{"compound": "V6SiAs", "space_group": "Pm-3", "method": "r2SCAN-L", "ΔH_f [eV atom⁻¹]": -0.45}
{"compound": "SrZn2Y", "space_group": "Fm-3m", "method": "WC", "ΔH_f [eV atom⁻¹]": -0.13}
{"compound": "InNbO3", "space_group": "P4mm", "method": "r2SCAN meta-GGA", "remark": "doubtful: it relaxed to a cell whose proportions differ from the given one's by over 8%", "ΔH_f [eV atom⁻¹]": -2.25}
{"compound": "Zr2Al", "space_group": "I4/mcm", "method": "HSE06 hybrid DFT", "ΔH_f [eV atom⁻¹]": -0.37}
{"compound": "ScLaAl2Si2", "space_group": "P-3m1", "method": "PET-OMAD-S (machine-learned potential)", "ΔH_f [eV atom⁻¹]": -0.53}
{"compound": "Cd2Hg4Se3S3", "space_group": "P1", "method": "r2SCAN+rVV10", "ΔH_f [eV atom⁻¹]": -0.42}
{"compound": "CaMg5Ge2O2", "space_group": "Imm2", "method": "r2SCAN meta-GGA", "ΔH_f [eV atom⁻¹]": -1.26}
{"compound": "ordered Mg0.75Cd0.25Se", "space_group": "R-3m", "method": "PBEsol+D3(BJ)", "remark": "doubtful: it includes the strain energy of another functional's geometry", "ΔH_f [eV atom⁻¹]": -1.12}
{"compound": "LiLu2RuO6", "space_group": "P2_1/c", "method": "LAK", "remark": "doubtful: it includes the strain energy of another functional's geometry", "ΔH_f [eV atom⁻¹]": -2.77}
{"compound": "Mg4GeSe4S", "space_group": "Cm", "method": "DFT (PBEsol)", "ΔH_f [eV atom⁻¹]": -1.08}
{"compound": "ScGeSb", "space_group": "P4/nmm", "method": "PET-OMat-S (machine-learned potential)", "ΔH_f [eV atom⁻¹]": -0.49}
{"compound": "Nb3CoIr2Al6", "space_group": "Cmmm", "method": "DFT (PBEsol)", "ΔH_f [eV atom⁻¹]": -0.57}
{"compound": "LaHCl2", "space_group": "P6_3/mmc", "method": "DFT-LDA", "ΔH_f [eV atom⁻¹]": -2.04}
{"compound": "CsY2TlSe4", "space_group": "P-6m2", "method": "TPSS", "ΔH_f [eV atom⁻¹]": -1.65}
{"compound": "ordered AgGa0.5Al0.5O2", "space_group": "Pnnm", "method": "optB88-vdW", "remark": "doubtful: it includes the strain energy of another functional's geometry", "ΔH_f [eV atom⁻¹]": -1.80}
{"compound": "CaAlSi", "space_group": "I41md", "method": "DFT (PBEsol)", "ΔH_f [eV atom⁻¹]": -0.40}
{"compound": "LiAgAl2S4", "space_group": "I-4", "method": "DFT (PBEsol)", "ΔH_f [eV atom⁻¹]": -1.03}
{"compound": "Ti2VMoC4", "space_group": "R3m", "method": "SevenNet-l3i5 (machine-learned potential)", "ΔH_f [eV atom⁻¹]": -0.57}
{"compound": "SrRhGe3", "space_group": "I4mm", "method": "AM05", "ΔH_f [eV atom⁻¹]": -0.61}
{"compound": "Au7Sn", "space_group": "Fm-3m", "method": "r2SCAN+SOC", "ΔH_f [eV atom⁻¹]": 0.02}
{"compound": "W2V2CN3", "space_group": "Cmmm", "method": "HSE06 hybrid DFT", "ΔH_f [eV atom⁻¹]": -0.28}
{"compound": "AgZnSn", "space_group": "P6_3mc", "method": "DFT-LDA", "ΔH_f [eV atom⁻¹]": 0.16}
{"compound": "LaAuO2", "space_group": "R-3m", "method": "r2SCAN+D4", "remark": "doubtful: it includes the strain energy of another functional's geometry", "ΔH_f [eV atom⁻¹]": -2.39}
{"compound": "LuNi4In", "space_group": "F-43m", "method": "LAK", "remark": "doubtful: it includes the strain energy of another functional's geometry", "ΔH_f [eV atom⁻¹]": -0.27}
{"compound": "MgLa2HfO6", "space_group": "R-3", "method": "DFT (PBEsol)", "ΔH_f [eV atom⁻¹]": -3.38}
{"compound": "HfTaTi2N4", "space_group": "I4/mmm", "method": "DFT-LDA", "remark": "doubtful: it includes the strain energy of another functional's geometry", "ΔH_f [eV atom⁻¹]": -1.94}
{"compound": "Hf2RuRh", "space_group": "Fm-3m", "method": "SG4", "ΔH_f [eV atom⁻¹]": -0.79}
{"compound": "Ba9Te2Se", "space_group": "C2/m", "method": "AM05", "remark": "doubtful: it includes the strain energy of another functional's geometry", "ΔH_f [eV atom⁻¹]": -0.81}
{"compound": "CuAlI4", "space_group": "I-4", "method": "DFT-LDA", "ΔH_f [eV atom⁻¹]": -0.84}
{"compound": "TiRu2Ni", "space_group": "P4/mmm", "method": "HSE06 hybrid DFT", "ΔH_f [eV atom⁻¹]": -0.32}
{"compound": "Cu2GeS2Se", "space_group": "Imm2", "method": "PET-OMAD-S (machine-learned potential)", "ΔH_f [eV atom⁻¹]": -0.33}
{"compound": "CaPtGaAl2", "space_group": "I4mm", "method": "PET-OMat-S (machine-learned potential)", "ΔH_f [eV atom⁻¹]": -0.75}